First-principles data

[TASK] CaCoSb2, slab cut parallel to the (101) plane, ≈8-Å-thick layer with the outermost Sb substituted by Sn, indices in the ordered crystal's lattice basis: work function = 3.59 eV
[BEEF-vdW] Mg4PdZn2, slab cut parallel to the (0001) plane, ≈7-Å-thick layer with the outermost Mg substituted by Cd, indices in the ordered crystal's lattice basis: work function = 4.27 eV
[DFT-PBEsol] (101) CaY5Ru4 surface (P4/mmm, #123), d_slab = 10.0 Å: work function = 3.35 eV
[DFT-PBEsol] (100) LaGa3Al surface (I4mm, #107), d_slab = 9.0 Å: work function = 3.87 eV
[HSE06+D3(BJ)] TaSiTe (P4/nmm, #129), two-dimensional (2D) nanosheet, 2-layer-thick film: work function = 4.27 eV
[DFT-HSE06] TaRhNiZn (I-4m2), (100) surface, 5.8 Å film: work function = 4.44 eV
[rev-vdW-DF2] CuPd6AuSn4 (P-3m1), (10-10) surface, 3.9 Å film: work function = 4.49 eV
[DFT-PBEsol] NdB3O6 (C2/c), (010) surface, 8.0 Å film: work function = 5.89 eV
[DFT-r2SCAN] SrMgSn (Pnma), (010) surface, 4.9 Å film: work function = 2.85 eV
[SOGGA] (110) YAlSi surface (I41md, #109), d_slab = 5.7 Å: work function = 3.84 eV
[optB88-vdW] (100) ZrNbSb surface (Pnma, #62), d_slab = 14.7 Å: work function = 3.24 eV
[WC] (110) VAgAl2 surface (P4/mmm, #123), d_slab = 9.7 Å: work function = 4.40 eV
[DFT-HSE06] (110) V5Cr4Ni surface (P4/mmm, #123), d_slab = 8.2 Å: work function = 4.88 eV
[DFT-r2SCAN] (001) HgCd2 surface (I4/mmm, #139), d_slab = 17.3 Å: work function = 3.77 eV
[r2SCAN+SOC] La2AsSe (P4/mmm), (110) surface, 6.1 Å film: work function = 2.65 eV
[DFT-PBEsol] (110) PdAl2 surface (Fm-3m, #225), d_slab = 6.2 Å: work function = 4.51 eV